{"compound": "Y5Ir4Sn", "space_group": "P4/mmm", "method": "r2SCAN", "states at Fermi level with spin-orbit coupling [per eV per atom]": 0.31}
{"compound": "Y2TaIr3", "space_group": "P63/mmc, no. 194", "method": "r2SCAN", "states at Fermi level with spin-orbit coupling [per eV per atom]": 0.66, "cohesive energy with spin-orbit coupling [eV/atom]": 6.72}
{"compound": "NiTe", "space_group": "P4/nmm, no. 129", "method": "r2SCAN+rVV10", "states at Fermi level with spin-orbit coupling [per eV per atom]": 0.58}
{"compound": "Li4Mn3TaS8", "space_group": "R-3m, no. 166", "method": "r2SCAN", "states at Fermi level with spin-orbit coupling [per eV per atom]": 0.34, "cohesive energy with spin-orbit coupling [eV/atom]": 4.16}
{"compound": "Ba5CaAu4", "space_group": "C2/m", "method": "r2SCAN", "states at Fermi level with spin-orbit coupling [per eV per atom]": 0.64}
{"compound": "Sc4SiCBi", "space_group": "Cmcm, no. 63", "method": "r2SCAN", "states at Fermi level with spin-orbit coupling [per eV per atom]": 0.70}
{"compound": "Sr2Rh3PdBi4", "space_group": "P-4m2, no. 115", "method": "r2SCAN+rVV10", "states at Fermi level with spin-orbit coupling [per eV per atom]": 0.62}
{"compound": "Y3RhIr2Zn2In", "space_group": "Amm2", "method": "r2SCAN", "states at Fermi level with spin-orbit coupling [per eV per atom]": 0.59}